Computed values

| Compound | Symmetry | Theory | Heat of formation [eV/atom] |
|---|---|---|---|
| FeTa4S8 | P63/mmc | r²SCAN | -1.18 |
| TiMn2Pd8 | C2/m, #12 | r²SCAN | -0.46 |
| Zr2I5Cl | Amm2 | r²SCAN+rVV10 | -1.27 |
| LaHfNi10 | Pmmm, #47 | r²SCAN | -0.24 |
| TiNi5Al2 | I4/mmm, #139 | r²SCAN | -0.53 |
| TlAgCd2F8 | Pmmm, #47 | r²SCAN | -2.09 |
| Cs4SrMg3F12 | R-3m, #166 | r²SCAN | -3.56 |
| Cs7Np3O6Cl12 | I-43d, #220 | r²SCAN+rVV10 | -2.54 |
| CuSeF6 | P-1, #2 | r²SCAN | -1.67 |
| NiBiAs | P21/c, #14 | r²SCAN | -0.12 |
| C14H10Ag2N2O9 | C2/c, #15 | r²SCAN+rVV10 | -0.30 |
| Li4Ni3SnO8 | C2/m, #12 | r²SCAN+U | -1.69 |